Ru2Al3 [I4/mmm], Au migration by the vacancy mechanism, starting from Au on Al's site and a vacancy of Al, whose lowest pair has Au moved to Ru's site, rich limits set by the pure elements or spontaneous vacancies, ignoring other compounds
functional: DFT (r2SCAN)
remark: this method missed its lab check; an upper bound; diffusion in real samples may be far faster
activation energy of diffusion with equilibrium vacancies (Ru-rich): 2.83 eV
activation energy of diffusion with equilibrium vacancies (Al-rich): 4.10 eV

W [Pm-3n], vacancy-mediated Sn diffusion, substitutional on the W site, paired with V_W
functional: DFT (r2SCAN)
remark: this method missed its lab check on differences between solutes
activation energy of diffusion with equilibrium vacancies: 6.34 eV
activation energy of diffusion at a fixed vacancy concentration: 2.58 eV